Formula; Symmetry; Theory; Result
TlAuBr3; Cmc21; r²SCAN+rVV10; "Tl 6s electron count per atom (filled states) 2.0; thallium 6s band centre (filled states only, Fermi level at zero) -4.35 eV; Tl 6p electron count per atom (filled states) 0.8; Au 5d electron count per atom (filled states) 9.4; gold 5d band centre (filled states only, Fermi level at zero) -3.87 eV; Br 4p electron count per atom (filled states) 5.3"
ScRe2; P63/mmc; r2SCAN; "Sc 3d electron count per atom (filled states) 1.8; scandium 3d band centre (filled states only, Fermi level at zero) -2.03 eV; Re 5d electron count per atom (filled states) 6.0; rhenium 5d band centre (filled states only, Fermi level at zero) -3.03 eV"
Ca2Pd2P; C2/c; r2SCAN; "Pd 4d electron count per atom (filled states) 9.5; palladium 4d band centre (filled states only, Fermi level at zero) -3.10 eV; P 3p electron count per atom (filled states) 4.3; phosphorus 3p band centre (filled states only, Fermi level at zero) -3.35 eV"
La2Fe2In; Immm; r2SCAN; "In 5s electron count per atom (filled states) 1.2; indium 5s band centre (filled states only, Fermi level at zero) -5.89 eV; In 5p electron count per atom (filled states) 2.5; indium 5p band centre (filled states only, Fermi level at zero) -1.92 eV"